Simulation summary

HSE06 run on InGaP₂ (100) [zincblende (110)] grown on Si (110), lattice match 3 (remark: not checked against measurements) finished: E_v(InGaP₂) - E_v(Si) = -0.19 eV, E_c(InGaP₂) - E_c(Si) = 0.48 eV
r²SCAN+rVV10 with HSE06 band edges run on ZrSiO₄ (110) grown on In₂Ge₂O₇ (110) finished: E_v(ZrSiO₄) - E_v(In₂Ge₂O₇) = 0.27 eV, E_c(ZrSiO₄) - E_c(In₂Ge₂O₇) = 2.89 eV
r²SCAN+rVV10 with HSE06 band edges run on ZnO₂H₂ (001) grown on Na₂Te (110) finished: E_v(ZnO₂H₂) - E_v(Na₂Te) = -2.03 eV, E_c(ZnO₂H₂) - E_c(Na₂Te) = 0.17 eV
r²SCAN+rVV10 run on InGaP₂ (100) [zincblende (110)] grown on SiGe (110) (remark: not checked against measurements) finished: E_v(InGaP₂) - E_v(SiGe) = -0.58 eV, E_c(InGaP₂) - E_c(SiGe) = 0.12 eV
r²SCAN+rVV10 with HSE06 band edges run on Tm₂O₂S (0001) grown on BaF₂ (111) (remark: 4f levels left out) finished: E_v(Tm₂O₂S) - E_v(BaF₂) = 4.42 eV, E_c(Tm₂O₂S) - E_c(BaF₂) = -0.29 eV
r²SCAN+rVV10 with HSE06 band edges run on monoclinic ZrO₂ (110) grown on CaB₂O₄ (101) finished: E_v(ZrO₂) - E_v(CaB₂O₄) = 0.99 eV, E_c(ZrO₂) - E_c(CaB₂O₄) = -1.03 eV
r²SCAN+rVV10 with HSE06 band edges run on CaSe (100) grown on SrZn₂P₂ (0001) finished: E_v(CaSe) - E_v(SrZn₂P₂) = -0.90 eV, E_c(CaSe) - E_c(SrZn₂P₂) = 0.51 eV
r²SCAN+rVV10 with HSE06 band edges run on SrO₂ (001) grown on Ba₂PbO₄ (001) finished: E_v(SrO₂) - E_v(Ba₂PbO₄) = -0.48 eV, E_c(SrO₂) - E_c(Ba₂PbO₄) = 1.81 eV
r²SCAN+rVV10 with HSE06 band edges run on Pnma BaCO3(101) on I-43d Bi4Ge3O12(100) finished: E_v(BaCO₃) - E_v(Bi₄Ge₃O₁₂) = 0.35 eV
r²SCAN+rVV10 with HSE06 band edges run on Ia-3 Sc2O3(100) on R-3m BaSiF6(10-10) finished: E_v(Sc₂O₃) - E_v(BaSiF₆) = 3.60 eV, E_c(Sc₂O₃) - E_c(BaSiF₆) = -1.03 eV
HSE06 run on I-42d CuAlSe2(110) on I-42d ZnSnP2(110) (remark: not checked against measurements) finished: E_v(CuAlSe₂) - E_v(ZnSnP₂) = -0.25 eV, E_c(CuAlSe₂) - E_c(ZnSnP₂) = 0.33 eV
r²SCAN+rVV10 with HSE06 band edges run on Fm-3m CeO2(110) on P21/c Ca3WO6(010) finished: E_v(CeO₂) - E_v(Ca₃WO₆) = -0.19 eV, E_c(CeO₂) - E_c(Ca₃WO₆) = -1.33 eV